crystal	symmetry	method	remark	logarithmic derivative of the magnetic moment with respect to volume	bulk modulus (K) [GPa]
orthorhombic Mo2Co5Ir	Amm2, no. 38	r2SCAN	-	2.75	239
orthorhombic VCr2Si6	C222, no. 21	r2SCAN	-	1.89	202
tetragonal V2NiAl	P4/mmm, no. 123	r2SCAN	-	3.71	152
tetragonal Y5Cu	P4/mmm, no. 123	r2SCAN	-	0.27	44.5
orthorhombic Cr2MnFe	Pmmm, no. 47	r2SCAN	-	1.59	112
monoclinic BiNb2O6	C2/m, no. 12	r2SCAN	-	0.23	124
CoIr6Pt	C2/m	r2SCAN	-	1.25	335
hexagonal V3Ni12Al	P-6m2, no. 187	r2SCAN	-	3.68	227
FePt8Cu2	C2/m	r2SCAN	-	0.52	238
hexagonal CePdCd	P-62m, no. 189	r2SCAN	-	0.74	74.6
cubic La3Ir3O11	Pn-3, no. 201	r2SCAN	-	1.84	162
Fe2Pd2Au	C2/m	r2SCAN	-	0.30	168
Sc6CBi2	Fm-3m	r2SCAN	-	1.03	74.0
tetragonal DyFe4Ge2	P4_2/mnm, no. 136	r2SCAN	4f moments left out	0.70	123
orthorhombic Y3AgGa	Cmcm, no. 63	r2SCAN	-	-0.63	60.7
NbFe6Al5	Immm	r2SCAN	-	2.57	109
tetragonal WFe2Ni	P4/mmm, no. 123	r2SCAN	-	2.55	229
tetragonal ZrFe4Ge6	I-42m, no. 121	r2SCAN	-	7.58	121
V5Fe2	C2/m	r2SCAN	-	4.42	132
Mg2Co5InB2	P4/mbm	r2SCAN	-	3.72	148
tetragonal MnCo4Ni4	I4/mmm, no. 139	r2SCAN	-	0.39	203
tetragonal GdCuSb2	P4/nmm, no. 129	r2SCAN	-	0.02	72.3
cubic Sr2MgPtO6	Fm-3m, no. 225	r2SCAN	-	0.59	141
monoclinic Zr4Co2In4Sn	P2/m, no. 10	r2SCAN	-	1.45	101
LaY3Mg4	P4/mmm	r2SCAN	-	1.50	40.0
ScCrRh2	P4/mmm	r2SCAN	-	0.50	164
NbMn4Al	F-43m	r2SCAN	-	2.44	113
orthorhombic HfCoZn2	Pmmn, no. 59	r2SCAN	-	2.46	127
tetragonal YFe2	I4_1/amd, no. 141	r2SCAN	-	0.84	95.6
ScHfTi2Sb2	I4mm	r2SCAN	-	1.58	107
monoclinic V5Mo	C2/m, no. 12	r2SCAN	-	10.1	155
monoclinic Sc2Co3Si5	C2/c, no. 15	r2SCAN	-	3.95	160